DFT results

compound, case, theory, result
[In(NO3)(OH)(H2O)4]⁺ cation in water, "octahedral, singlet, ligand bound by 1 O; ligand, in any protonation state: nitrate", B3LYP-D4/C-PCM with no outer waters, d(O–H) of the most positively charged hydrogen 0.973 Å; zero-point energy (ZPE) 334.3 kJ/mol; coordination number of In 6
aqueous [IrCl(OH)(H2O)4]⁺, "octahedral, singlet", B3LYP-D4/C-PCM with no outer waters, d(O–H) of the most positively charged hydrogen 0.974 Å; zero-point energy (ZPE) 308.7 kJ/mol; coordination number of Ir 6
aqueous [Ru(OH)(H2O)5]²⁺, "octahedral, doublet", B3LYP-D4/C-PCM with no outer waters, d(O–H) of the most positively charged hydrogen 0.974 Å; zero-point energy (ZPE) 374.0 kJ/mol; coordination number of Ru 6
[Ag(NH2OH)(H2O)3]⁺ cation in water, "roughly seesaw, singlet, ligand bound by 1 amine N, protonated at O on N; ligand, in any protonation state: hydroxylamine", B3LYP-D4/C-PCM with no outer waters, d(O–H) of the most positively charged hydrogen 0.971 Å; zero-point energy (ZPE) 296.0 kJ/mol; coordination number of Ag 4
aqueous species Ga(NH3)2(OH)(H2O)3²⁺, "singlet state, octahedral geometry", B3LYP-D4/C-PCM with no outer waters, d(O–H) of the most positively charged hydrogen 0.973 Å; zero-point energy (ZPE) 433.6 kJ/mol; coordination number of Ga 6
aqueous species Mg(NH2OH)(H2O)5²⁺, "octahedral, singlet, ligand bound by 1 O on N, protonated at amine N; ligand, in any protonation state: hydroxylamine", B3LYP-D4/C-PCM with no outer waters, d(O–H) of the most positively charged hydrogen 0.971 Å; zero-point energy (ZPE) 434.6 kJ/mol; coordination number of Mg 6
[Cu(C2F3O2)(H2O)5]⁺ cation in water, "octahedral, doublet, ligand bound by 1 carboxyl O; ligand, in any protonation state: trifluoroacetate", B3LYP-D4/C-PCM with no outer waters, d(O–H) of the most positively charged hydrogen 0.973 Å; zero-point energy (ZPE) 392.5 kJ/mol; coordination number of Cu 6
[Bi(C3H4N2)(H2O)7]3+ in water, "dodecahedral, singlet, ligand bound by 1 ring N, protonated at ring N; ligand, in any protonation state: pyrazole", B3LYP-D4/C-PCM with no outer waters, d(O–H) of the most positively charged hydrogen 0.972 Å; zero-point energy (ZPE) 635.5 kJ/mol; coordination number of Bi 8
[Au(SO3)(H2O)]⁻ anion in water, "linear, singlet, ligand bound by 1 S; ligand, in any protonation state: sulfite", B3LYP-D4/C-PCM with no outer waters, d(O–H) of the most positively charged hydrogen 0.974 Å; zero-point energy (ZPE) 97.3 kJ/mol; coordination number of Au 2
[Pb(C6H4O2)(H2O)2] in water, "distorted seesaw, singlet, ligand bound by 2 phenolic O; ligand, in any protonation state: catecholate", B3LYP-D4/C-PCM with no outer waters, d(O–H) of the most positively charged hydrogen 0.971 Å; zero-point energy (ZPE) 346.2 kJ/mol; coordination number of Pb 4
aqueous species Pd(C2H8N2)(H2O)2²⁺, "square planar, singlet, ligand bound by 2 amine N; ligand, in any protonation state: ethylenediamine", B3LYP-D4/C-PCM with no outer waters, d(O–H) of the most positively charged hydrogen 0.974 Å; zero-point energy (ZPE) 440.7 kJ/mol; coordination number of Pd 4
aqueous [Ga(CH5N)(H2O)5]³⁺, "octahedral, singlet, ligand bound by 1 amine N; ligand, in any protonation state: methylamine", B3LYP-D4/C-PCM with no outer waters, d(O–H) of the most positively charged hydrogen 0.974 Å; zero-point energy (ZPE) 512.4 kJ/mol; coordination number of Ga 6